First-principles data

1. In2AlAsSb2 in P3m1, +2% isotropic strain within the (0001) plane: DFT-r2SCAN (remark: doubtful: the gap is so narrow that the bands may be crossed or inverted) theoretical band gap 0.06 eV
2. Si3As4 in Fd-3m: MS2 theoretical band gap 0.00 eV
3. Al3BN4 in Pm, under an applied pressure of 6 GPa: revPBE theoretical band gap 4.42 eV
4. Mg2Cd2Se3Te in Cm, +2.4% biaxial strain in the (001) plane: DFT-PBE theoretical band gap 1.02 eV